Calculated properties

| compound | system | method | remark | E_rel (rutile reference) [meV per formula unit] |
|---|---|---|---|---|
| TiO2:B (α-PbO2 structure, 2 B_Ti and 1 V_O in the 16-f.u. cell) | lowest-energy config. found, stress σ = 0 | HSE06 on r2SCAN+rVV10 geometries | the same calculation in r2SCAN+rVV10 missed its lab check; these methods wrongly put other TiO2 phases below rutile; the α-PbO2-type cell's phonons weren't tested | 25.3 |
| brookite TiO2 with 1 Hf for Ti in 8 formula units | stress-free | PBEsol | the same calculation in r2SCAN+rVV10 missed its lab check; these methods wrongly put other TiO2 phases below rutile; the brookite cell's phonons weren't tested | -45.1 |
| brookite TiO2 with 1 substitutional Pb_Ti and 1 V_O in 16 formula units | lowest-energy config. found, stress σ = 0 | PBEsol | the same calculation in r2SCAN+rVV10 missed its lab check; the rutile cell is partly reconstructed; the rutile cell can't hold a distortion that may lower it; the brookite cell is partly reconstructed; these methods wrongly put other TiO2 phases below rutile; the brookite cell's phonons weren't tested | -62.6 |
| anatase TiO2 with 2 Ga for Ti and 2 Ta for Ti in 8 formula units | lowest arrangement found, stress-free | r2SCAN+rVV10 | this method missed its lab check; these methods wrongly put other TiO2 phases below rutile | 32.2 |
| α-PbO2-type TiO2 supercell of 8 formula units with 1 Ti replaced by Nd and another 1 by Ta | lowest-energy config. found, stress σ = 0 | r2SCAN+rVV10 | this method missed its lab check; functionals give different forms of the rutile cell; the α-PbO2-type cell is partly reconstructed; these methods wrongly put other TiO2 phases below rutile; the α-PbO2-type cell's phonons weren't tested | -150.0 |
| α-PbO2-type TiO2 with 1 Si for Ti in 8 formula units | stress-free | PBEsol | the same calculation in r2SCAN+rVV10 missed its lab check; these methods wrongly put other TiO2 phases below rutile; the α-PbO2-type cell's phonons weren't tested | -23.3 |
| (Al, Sb) co-doped anatase TiO2 (1 Al_Ti + 1 Sb_Ti in 8 f.u.) | lowest-energy config. found, stress σ = 0 | LDA | the same calculation in r2SCAN+rVV10 missed its lab check; these methods wrongly put other TiO2 phases below rutile | 22.5 |
| α-PbO2-type TiO2 with 1 Pb for Ti and 2 Ta for Ti in 8 formula units | lowest arrangement found, stress-free | PBEsol | the same calculation in r2SCAN+rVV10 missed its lab check; the α-PbO2-type cell is partly reconstructed; these methods wrongly put other TiO2 phases below rutile; the α-PbO2-type cell's phonons weren't tested | -76.7 |
| TiO2 in the anatase structure with 1 Ti vacancy accompanying 4 Ti-site Ta per 12 formula units | lowest-energy config. found, stress σ = 0 | r2SCAN+rVV10 | this method missed its lab check; the rutile cell can't hold a distortion that may lower it; these methods wrongly put other TiO2 phases below rutile | 0.6 |
| brookite TiO2 with 2 Zn for Ti and 2 O vacancies in 8 formula units | lowest-energy config. found, stress σ = 0 | r2SCAN+rVV10 | this method missed its lab check; the rutile cell is probably only metastable; these methods wrongly put other TiO2 phases below rutile; the brookite cell's phonons weren't tested | -85.7 |
| α-PbO2-type TiO2 supercell of 8 formula units with 2 Ti replaced by Ga and another 1 by Mo | lowest-energy config. found, stress σ = 0 | HSE06 on r2SCAN+rVV10 geometries | the same calculation in r2SCAN+rVV10 missed its lab check; these methods wrongly put other TiO2 phases below rutile; the α-PbO2-type cell's phonons weren't tested | -22.6 |
| baddeleyite-type TiO2 with 2 Hf for Ti in 8 formula units | one quasi-random realization, no residual stress | LDA | not checked against measurements; these methods wrongly put other TiO2 phases below rutile; the baddeleyite-type cell's phonons weren't tested | -77.0 |
| anatase TiO2 with 5 Hf for Ti in 8 formula units | one quasi-random cell, stress-free | HSE06 on r2SCAN+rVV10 geometries | the same calculation in r2SCAN+rVV10 missed its lab check; these methods wrongly put other TiO2 phases below rutile | -81.6 |
| magnesium-doped TiO2 anatase (2 Mg in place of titanium and 2 vacant oxygen sites in 8 formula units) | lowest-energy config. found, stress σ = 0 | PBEsol | the same calculation in r2SCAN+rVV10 missed its lab check; the rutile cell is probably only metastable; the anatase cell is probably only metastable; the anatase cell is partly reconstructed; these methods wrongly put other TiO2 phases below rutile | -222.1 |
| (Al, P) co-doped anatase TiO2 (1 Al_Ti + 1 P_Ti in 16 f.u.) | lowest-energy config. found, stress σ = 0 | PBEsol | the same calculation in r2SCAN+rVV10 missed its lab check; the rutile cell can't hold a distortion that may lower it; these methods wrongly put other TiO2 phases below rutile | -42.4 |
| Te-substituted anatase TiO2 (2 Te on Ti sites per 8 formula units) | one quasi-random realization, no residual stress | PBEsol | the same calculation in r2SCAN+rVV10 missed its lab check; these methods wrongly put other TiO2 phases below rutile | -71.3 |
| TiO2 (anatase, 16 f.u.) with Al on 1 of the Ti sites and Cl on 1 of the O sites | lowest-energy config. found, stress σ = 0 | r2SCAN+rVV10 | this method missed its lab check; the rutile cell can't hold a distortion that may lower it; these methods wrongly put other TiO2 phases below rutile | 29.6 |
| anatase TiO2:Ca (1 Ca replacing Ti, 1 O vacancy, 8-formula-unit cell) | lowest-energy config. found, stress σ = 0 | LDA | the same calculation in r2SCAN+rVV10 missed its lab check; the anatase cell is probably only metastable; these methods wrongly put other TiO2 phases below rutile | -63.7 |
| (In, Ta) co-doped anatase TiO2 (4 In_Ti + 4 Ta_Ti in 8 f.u.) | lowest-energy config. found, stress σ = 0 | r2SCAN+rVV10 | this method missed its lab check; these methods wrongly put other TiO2 phases below rutile | 84.7 |
| TiO2:Nd (α-PbO2 structure, 2 Nd_Ti and 1 V_O in the 12-f.u. cell) | lowest-energy config. found, stress σ = 0 | LDA | the same calculation in r2SCAN+rVV10 missed its lab check; the rutile cell is partly reconstructed; the rutile cell can't hold a distortion that may lower it; the α-PbO2-type cell is partly reconstructed; these methods wrongly put other TiO2 phases below rutile; the α-PbO2-type cell's phonons weren't tested | -99.6 |
| brookite TiO2 with 2 substitutional Bi_Ti and 1 V_O in 16 formula units | lowest-energy config. found, stress σ = 0 | PBEsol | the same calculation in r2SCAN+rVV10 missed its lab check; the rutile cell can't hold a distortion that may lower it; these methods wrongly put other TiO2 phases below rutile; the brookite cell's phonons weren't tested | -65.1 |
| α-PbO2-type TiO2 with 1 Ga for Ti and 1 Sb for Ti in 8 formula units | lowest arrangement found, stress-free | r2SCAN+rVV10 | this method missed its lab check; these methods wrongly put other TiO2 phases below rutile; the α-PbO2-type cell's phonons weren't tested | -15.6 |
| (In, Ta) co-doped anatase TiO2 (1 In_Ti + 1 Ta_Ti in 8 f.u.) | lowest-energy config. found, stress σ = 0 | r2SCAN+rVV10 | this method missed its lab check; these methods wrongly put other TiO2 phases below rutile | 24.4 |
| α-PbO2-type TiO2 supercell of 8 formula units with 2 Ti replaced by La and another 1 by Mo | lowest-energy config. found, stress σ = 0 | HSE06 on r2SCAN+rVV10 geometries | the same calculation in r2SCAN+rVV10 missed its lab check; the rutile cell is partly reconstructed; the α-PbO2-type cell is partly reconstructed; these methods wrongly put other TiO2 phases below rutile; the α-PbO2-type cell's phonons weren't tested | -166.5 |